First-principles data

Calculations on Ag on Ge's site in zinc-blende GeSi in F-43m with DFT-r2SCAN (remark: this charge state isn't settled) yield a distance from the Ag atom to its nearest neighbour, Si (charge +1) of 2.40 Å and a displacement of the Ag atom from the lattice site (charge +1) of 0.16 Å.
Calculations on a substitutional silver impurity at the carbon site (Ag_C) in 4H-silicon carbide (substitutional site 2b, coordination number 4 with Si ligands, mean bond length at the site 1.88 Å) with DD-RSH-CAM yield a distance from the Ag atom to its nearest neighbour, Si (charge +3) of 2.33 Å, a displacement of the Ag atom from the lattice site (charge +3) of 0.06 Å, a distance from the Ag atom to its nearest neighbour, Si (charge +2) of 2.29 Å, a displacement of the Ag atom from the lattice site (charge +2) of 0.21 Å, a distance from the Ag atom to its nearest neighbour, Si (charge +1) of 2.24 Å and a displacement of the Ag atom from the lattice site (charge +1) of 0.34 Å.
With DFT-r2SCAN, we obtain for Ag on Ge's site in GeSi3 in P-4m2 (an ordered alloy) a distance from the Ag atom to its nearest neighbour, Si (charge 0) of 2.44 Å and a displacement of the Ag atom from the lattice site (charge 0) of 0.01 Å.